1. low-cristobalite SiO$_{2}$ (101) facet terminated by single silanols at 4.9/nm², O atom (in C4H10GaO3; bonded to C and O) of the adsorbed product of the step O-GaEt2* + O3 → O-GaEt(CH2CH2-OOOH)* (earlier: GaEt3 binds at O-H and loses Et as C2H6), at a coverage of 0.61/nm²: r2SCAN ΔSCF on r2SCAN+rVV10 geometries (remark: its lab check passed, but had no case like this; the product may have lower forms) O 1s BE shift from the substrate line (initial-state part only) 1.32 eV
2. interstitial O near the interface of SiO2 on Si(111), 0.9 Å into the Si from interface 1, bonded to 2 Si at charge 0: HISS (remark: one site in one model; shallow levels aren't counted; the defect moves or rebonds away from this site) stable charge state throughout the Si band gap 0.00 e
3. 4H-SiC [P63mc], Mg on Si's site next to interstitial O, 4H polytype, charge -1, spin 1/2, on the quasi-cubic site of Si, about Cs symmetry, nucleus: O with 1 C at 1.35 Å, 1 Si at 1.63 Å and 1 Mg at 1.94 Å, part of the defect, 1.35 Å from the atom with the most spin: HSE06 a$_{iso}$(¹⁷O) -24.8 MHz, anisotropic ¹⁷O hyperfine coupling constant b (A∥ = a + 2b) -16.7 MHz, oxygen-17 quadrupole coupling constant (QCC) -7.80 MHz, EFG asymmetry parameter η 0.89, spin-up minus spin-down electron count in the atom's Voronoi cell 0.093 electrons, local s-channel spin population (PAW-sphere projection) 0.003 electrons
4. SiO2 on the polar faces of GaN, Si atom (bonded to 3 O at 1.58 to 1.79 Å and 1 N at 1.74 Å; 1.9 Å from the defect's centre; 1.0 Å into the amorphous SiO2 from the interface at the N face (000-1) of GaN) at an O vacancy (charge +2; 2.7 Å into the amorphous SiO2 from the interface at the N face (000-1) of GaN) in a stack: PBEsol ΔSCF on HSE06 geometries (remark: atoms' shifts narrowly missed their lab check; one small model of the interface; the frozen core made Si's shifts 12% too large in test molecules) XPS binding-energy shift of Si 2p from the same atom's defect-free value 1.57 eV, initial-state component of the Si 2p CLS vs. the same atom in the defect-free cell 1.62 eV, Si 2p ΔBE, final-state part (with defect minus without, same atom) -0.05 eV
5. an α-In2Se3-type monolayer of In2S3, lowest form kept from a search in a 2×1 cell, on the polar form's lattice, space group P1: r2SCAN+rVV10 (remark: not checked against measurements; only roughly relaxed, and may have returned to the polar or another known form) relative energy (polar phase set to zero) -32.00 meV per 5-atom cell, absolute electrostatic potential step across it 0.08 V, thickness between the outermost atomic planes 6.01 Å
6. bare Ru(0001), band of the antisymmetric C-H stretch of CH3 bonded to Pt (6 modes per cell) at the reacting site after the step Pt(MeCp)Me3 → C9H15Pt* + H* (Pt(MeCp)Me3 dissociates at a C-H bond of the ring's methyl), 1.0 nm² cell: r2SCAN+rVV10 (remark: such values missed their lab check in r2SCAN+rVV10; the product may have lower forms) intensity-weighted ⟨ν̃_harm⟩ 3122 cm-1, fundamental frequency in the Morse oscillator model 2992 cm-1, harmonic freq. (deuterated, H → D) 2315 cm-1
7. w-Al$_{0.67}$Sc$_{0.33}$N(0001) capacitor (Mo(110) electrodes, shorted, V = 0), 8 cation planes thick, ordered alloy with zigzag chains of the rarer cation, bcc Mo strained to fit the film, single domain, with Si in place of all the outermost cations at its top interface, polarized toward the top interface, at the interface that the polarization points away from: r2SCAN+rVV10 (remark: not checked against measurements) areal density of N(film)–Mo(electrode) contacts 19.3 per nm², minimum N(film)–Mo(electrode) interatomic distance d$_{min}$ 2.06 Å, mean contact distance d(N_film–Mo_electrode) 2.32 Å, areal density of Al(film)–Mo(electrode) contacts 13.3 per nm², minimum Al(film)–Mo(electrode) interatomic distance d$_{min}$ 2.66 Å, mean contact distance d(Al_film–Mo_electrode) 2.92 Å
8. gallium nitride (GaN), complex of a F dopant on a N site and a Li dopant on a Ga site, charge +1, spin 1/2, about Cs symmetry, nucleus: Ga with 4 N at 1.93 to 1.94 Å, 1.94 Å from the atom with the most spin: DD-PBE0 on HSE06 geometries (remark: the isotropic part lacks core polarization) ⁶⁹Ga isotropic hyperfine coupling -101 MHz, ⁶⁹Ga anisotropic hyperfine parameter b (A∥ = a + 2b) 1.62 MHz
9. amorphous In-Ga-Zn-O (In:Ga:Zn = 3:2:1), O atom (bonded to 2 In and 1 Ga at 1.87 to 2.13 Å), defect-free, melt-quenched sample 3: HSE06 on r2SCAN geometries (remark: such values missed their lab check; a learned potential made the glass) ¹⁷O quadrupolar coupling constant C_Q 6.26 MHz
10. pristine Mo(110), surface Mo atom (bonded to 10 Mo, and to 2 C of the adsorbate; 0.2 Å above the adsorbate-free surface's top heavy atom) beside intact adsorbed HfCp(NMe2)3, at a coverage of 0.89/nm²: PBEsol ΔSCF on r2SCAN+rVV10 geometries (remark: its lab check passed, but had no case like this; partly dissociated, with a bond stretched by over 18%) BE(Mo 3d5/2) relative to the Fermi edge with single-line experimental calibration 227.95 eV, ΔBE(Mo 3d5/2) vs. the substrate peak 0.06 eV
11. single Pd adatom at a type-A step edge (square microfacet) of Ni(111): r2SCAN+rVV10 (remark: this method missed its lab check on metal adatoms) E$_{ad}$ at the lower side of the step edge (isolated-atom reference, negative = stable) -4.738 eV
12. HF-mediated Si–O bond scission in the SiO$_{2}$ model cluster SiF$_{3}$-OSi(OH)$_{3}$ in water, no added explicit waters, c(etchant) = 1 mol dm⁻³, via an associative pathway: ωB97M-V/C-PCM//B3LYP-D4 (remark: this method missed its lab check) ΔG$_{RC}$ relative to isolated reactants (T = 25 °C) 10.5 kJ mol⁻¹, Gibbs free energy of the first transition state (Si-F bond formation and H transfer) relative to the separated reactants at 25 °C 105.2 kJ mol⁻¹, relative Gibbs energy of the intermediate adduct (25 °C, separated reactants taken as zero) 21.2 kJ mol⁻¹, G$_{rel}$ of the product complex (25 °C, reference: infinitely separated reactants) 20.7 kJ mol⁻¹
13. amorphous In-Zn mixed oxide with a molar In-to-Zn ratio of 2:1, Zn atom (bonded to 4 O; 3.37 Å from the defect) at an O vacancy (charge +2; the missing O was bonded to 4 In; nearest metals In at 2.3 Å, In at 2.4 Å, In at 2.5 Å, In at 2.8 Å and Zn at 3.4 Å): HSE06 on r2SCAN geometries (remark: such values missed their lab check; a learned potential made the glass; the sign means little, as η is near 1) ⁶⁷Zn C_Q 24.2 MHz
14. reaction AlH3(N(CH3)3)* → AlH2(N(CH3)3)* + H* on Ir(111) precovered with 2.5 Me-amd per nm², 1.61 nm² cell, Me-amd: N,N'-dimethylacetamidinate: harmonic transition-state theory on RPBE//rev-vdW-DF2 (remark: may be too fast, as any rise to the separated fragments isn't counted) log10 of the reactive sticking probability at 300 °C, assuming no blocking by the layer 0.0
15. bare 2×2 adatom–rest-atom reconstructed (111) face of Si, C atom (in CH3; bonded to 3 H, and to Si of the surface) of reacted GaMe3 (split into C2H6Ga (on Si) and CH3 (on Si)), at a coverage of 0.65/nm²: PBEsol ΔSCF on r2SCAN+rVV10 geometries (remark: not checked against measurements; the real surface's full reconstruction is left out; other products may be lower) chemical shift ΔE$_{b}$ of the C 1s core level relative to C with 3 H and one Ga as bonded neighbours in an isolated Ga(CH3)3 molecule -0.75 eV
16. ferroelectric orthorhombic hafnia, complex of a C dopant on an O site and H in an interstitial position, charge +3, at a 3-fold site of O, C1 symmetry, atom: the defect's C, with 1 H, 2 O and 3 Hf as neighbours: r2SCAN ω$_{E}$ (stiffest axis, all other atoms clamped) 1023 cm-1, ν̃_E (intermediate-stiffness axis, all other atoms fixed) 832 cm-1, lowest vibrational wavenumber from the single-atom partial Hessian (all other atoms frozen) 741 cm-1